{"compound": "Ag2BaTe2", "space_group": "P-3m1, trigonal", "method": "HSE06", "computed smallest direct gap [eV]": 1.81, "computed band gap including spin-orbit coupling [eV]": 1.56, "computed smallest same-k valence-to-conduction gap with SOC [eV]": 1.56}
{"compound": "C11H12F2N4O3", "space_group": "P2_1, monoclinic", "method": "HSE06", "computed smallest direct gap [eV]": 4.37, "computed band gap including spin-orbit coupling [eV]": 4.32}
{"compound": "AlRb2HF4", "space_group": "P4/mmm, tetragonal", "method": "HSE06", "computed smallest direct gap [eV]": 7.26, "computed band gap including spin-orbit coupling [eV]": 6.57}
{"compound": "Rb2Na3ReO6", "space_group": "C2/m", "method": "HSE06", "computed smallest direct gap [eV]": 3.57, "computed band gap including spin-orbit coupling [eV]": 3.51, "computed smallest same-k valence-to-conduction gap with SOC [eV]": 3.51}
{"compound": "ThAlCsS4", "space_group": "P2_1/m, monoclinic", "method": "HSE06", "computed smallest direct gap [eV]": 3.44, "computed band gap including spin-orbit coupling [eV]": 3.23, "computed smallest same-k valence-to-conduction gap with SOC [eV]": 3.44}
{"compound": "IrICl2", "space_group": "P-1, triclinic", "method": "HSE06", "computed smallest direct gap [eV]": 2.72, "computed band gap including spin-orbit coupling [eV]": 2.57, "computed smallest same-k valence-to-conduction gap with SOC [eV]": 2.65}
{"compound": "AgHfF6", "space_group": "Fm-3m", "method": "HSE06", "computed smallest direct gap [eV]": 2.49, "computed band gap including spin-orbit coupling [eV]": 2.25}
{"compound": "BiTa3P6O24", "space_group": "R3, rhombohedral", "method": "r²SCAN", "computed smallest direct gap [eV]": 3.63, "computed band gap including spin-orbit coupling [eV]": 3.52}
{"compound": "BiCeO2Cl2", "space_group": "P4mm, tetragonal", "method": "HSE06", "computed smallest direct gap [eV]": 2.14}
{"compound": "C32H18F4", "space_group": "P-1, triclinic", "method": "HSE06", "computed smallest direct gap [eV]": 2.74, "computed band gap including spin-orbit coupling [eV]": 2.58}
{"compound": "LaTaP2O12S", "space_group": "Cc, monoclinic", "method": "HSE06", "computed smallest direct gap [eV]": 4.79, "computed band gap including spin-orbit coupling [eV]": 4.74, "computed smallest same-k valence-to-conduction gap with SOC [eV]": 4.74}
{"compound": "CoF3", "space_group": "I4/mcm", "method": "HSE06", "computed smallest direct gap [eV]": 4.16}